Simulation summary

At the transition-state theory on rev-vdW-DF2//r²SCAN+rVV10 level, the reaction MoOF4 → MoOF3* + F* on amorphous HfO2 with 6.7 OH per nm² (1.19 nm² cell, gas at 10 Pa) (remark: this method missed its lab check on sticking probabilities; a higher saddle may lie on the way; includes a rearrangement of the surface; one patch of a glass that a learned potential made; other bonds change too; the adsorbed molecule has a nearly broken bond; the product can fall back, so it assumes a further step that takes 1 s) shows a common logarithm of the net per-site reaction rate in s⁻¹ at 150 °C, competition from other reactions ignored of -3.9, a common logarithm of the net per-site reaction rate in s⁻¹ at 250 °C, competition from other reactions ignored of -3.3, a common logarithm of the net per-site reaction rate in s⁻¹ at 350 °C, competition from other reactions ignored of -2.8 and a common logarithm of the net per-site reaction rate in s⁻¹ at 450 °C, competition from other reactions ignored of -2.8.

At the transition-state theory on r²SCAN+rVV10 level, the reaction [C4H7O2]* + HfCl4 → Cl* + [C4H7O2]HfCl3 at a full inhibitor layer of butanoic acid (bound by nPrCOOH + NH2* → C4H7O2* + NH3; 4.3 per nm²), less one molecule per cell, on amorphous Si₃N₄ surface with 4.3 NH₂ nm⁻² and 4.3 NH nm⁻² (1.16 nm² surface unit cell, gas-phase pressure of 10 Pa) (remark: not checked against measurements; an unconfirmed saddle; its edge-sharing tetrahedra may be unusually reactive; one patch of a glass that a learned potential made; the slab has a lower form; with estimated vibrations) shows a common logarithm of the net per-site reaction rate in s⁻¹ at 150 °C, competition from other reactions ignored of -11.1, a common logarithm of the net per-site reaction rate in s⁻¹ at 250 °C, competition from other reactions ignored of -6.5 and a common logarithm of the net per-site reaction rate in s⁻¹ at 350 °C, competition from other reactions ignored of -4.8.